A surface Co atom (bonded to 7 Si; 0.7 Å below the surface's top heavy atom; one of 9 alike) of clean CoSi2(111) surface with Si–Co–Si trilayer termination was studied in RPBE ΔSCF on r2SCAN+rVV10 geometries (remark: its lab check passed, but had no case like this; its calibration, in a metal, may not carry over), where its core-level Co 2p3/2 binding energy (from the Fermi level, calibrated to one measured line) equals 778.30 eV.

A surface Co atom (bonded to 9 Co, and to O of the adsorbate; 0.1 Å above the adsorbate-free surface's top heavy atom; one of 2 alike) beside intact adsorbed MeCHO on bare Co(0001) surface (surface coverage 1.19 nm⁻²) was studied in PBEsol ΔSCF on r2SCAN+rVV10 geometries (remark: its calibration, in a metal, may not carry over; about the mean of a spin-split line), where its core-level Co 2p3/2 binding energy (from the Fermi level, calibrated to one measured line) equals 778.19 eV.